Computed values

Compound & Symmetry & Case & Functional & Result & expt. \\
\hline
ordered InSb0.25As0.75 & P-43m, cubic & - & r2SCAN+rVV10 & E_f -0.30 eV per atom & - \\
AlCr3B4(1 0 3) surface & Pmmm, orthorhombic & - & r²SCAN & vacuum work function 4.87 eV & - \\
GaCrCo2 Heusler alloy & - & - & r²SCAN & E_f -0.06 eV per atom & - \\
rock salt thorium monophosphide & - & - & r²SCAN & calculated energy band gap 0.00 eV & band gap = 0 eV (rocksalt, metallic, no gap) \\
orthorhombic perovskite CrCaO3 & - & - & r2SCAN+U & E_f -2.64 eV per atom & - \\
Th4As3Se & Pmmm, orthorhombic & - & r2SCAN+rVV10 & atomic volume 26.7 Å^3/atom & - \\
Al2Th2C3 & Pnnm, orthorhombic & - & r²SCAN & magnetic moment per atom 0.00 μ_B/atom & - \\
AlNi2Lu2(0 1 1) surface & Immm, orthorhombic & no spin & r²SCAN & vacuum work function 3.19 eV & - \\